{"compound": "BeZnSeTe", "space_group": "Pmm2", "system": "uniaxial [001] strain of +1.5%", "method": "DD-r2SCANH", "theoretical bandgap [eV]": 2.60}
{"compound": "Ti4RhCu3", "space_group": "P4mm", "method": "rMS-RPBEl", "ΔE_f [eV atom⁻¹]": -0.27}
{"compound": "Mn2Fe4AlIn5", "space_group": "I4/mmm", "method": "DFT-PBEsol", "density of states N(E) averaged over approximately E_F ± 0.4 eV [states/eV per atom]": 0.962, "spin polarisation near the Fermi level [%]": -54.90, "highest phonon frequency at q = 0 for the cell used in the calculation [cm^-1]": 284.5, "highest spin moment of any atom [μB]": 3.247}
{"compound": "Hg3SnSeTe3", "space_group": "P4/mmm", "system": "constrained to the Pb3SnSeTe3 lattice", "method": "HSEsol", "density of states N(E) averaged over approximately E_F ± 0.2 eV [states/eV per atom]": 0.368}
{"compound": "ScCuSe2", "space_group": "P-42_1m", "method": "MACE-MPA-0 (machine-learned potential)", "bulk modulus K [GPa]": 63}
{"compound": "AgPN2", "space_group": "I-42d", "method": "r2SCAN+D3(BJ)-ATM", "atomic volume [Å3/atom]": 10.9}
{"compound": "Al2BP3", "space_group": "P3m1", "system": "uniaxial [0001] strain of +2%", "method": "DD-RSH-CAM", "theoretical bandgap [eV]": 1.66}
{"compound": "MgVO2", "space_group": "C2/m", "system": "uniaxial [100] strain of +2%, laterally clamped", "method": "DFT-HSE06", "mean nearest-neighbour distance [Å]": 2.119, "shortest Mg nearest-neighbour distance [Å]": 2.103, "longest Mg–neighbour distance in the first coordination sphere [Å]": 2.109}
{"compound": "GeSi5C2", "space_group": "Amm2", "system": "under 1.5 GPa pressure", "method": "DFT-HSE06", "theoretical bandgap [eV]": 0.00}
{"compound": "YRu2Ga2C", "space_group": "P4/mmm", "method": "SevenNet-0 (machine-learned potential)", "lowest optical phonon frequency at Γ (imaginary shown as negative) [cm^-1]": 80.02}
{"compound": "CaZnGa3", "space_group": "I-4m2", "method": "DFT-PBEsol", "bulk modulus K [GPa]": 64}
{"compound": "Ti6As", "space_group": "P-31m", "method": "MS0", "density of states N(E) averaged over approximately E_F ± 0.2 eV [states/eV per atom]": 0.601}
{"compound": "Pd6In3Mg2Ga", "space_group": "Cmmm", "method": "DFT-r2SCAN", "ΔE_f [eV atom⁻¹]": -0.64}
{"compound": "NiPt", "space_group": "Pm-3m", "method": "EAM (force field)", "atomic volume [Å3/atom]": 12.3}
{"compound": "Au4Se4Br3Cl", "space_group": "P1", "method": "DFT-PBEsol", "remark": "doubtful", "ε_∞ (isotropic average)": 10.21, "directionally averaged long-wavelength refractive index": 3.195}
{"compound": "RhCuAg4", "space_group": "Pmmm", "method": "PBEsol+SOC", "total magnetic moment per atom [μB per atom]": 0.07}